Simulation summary

r2SCAN predicts that Ga3Al3Ag8 [Pm] has an average bond length from Al to its 12 closest atoms of 2.857 Å and an average bond length from Ga to its 12 closest atoms of 2.863 Å. r2SCAN gives AgAl3Cu12 [C2/m] an average bond length from Al to its 12 closest atoms of 2.583 Å and an average bond length from Ag to its 12 closest atoms of 2.625 Å. PBEsol gives Ga3AlFe12 [Imm2] an average bond length from Al to its 12 closest atoms of 2.557 Å. r2SCAN predicts that InAlGaPdIr2Ta3 [Pm] has an average bond length from Al to its 12 closest atoms of 2.841 Å and an average bond length from In to its 12 closest atoms of 2.902 Å.